Calculated properties

Calculations on the Σ3 (332̄)/(1̄ 1̄ 14) ATGB with a [11̄0] tilt axis in bcc-Mo with r2SCAN (remark: not checked against measurements) yield a work of separation (W_sep) of 5.41 J m⁻².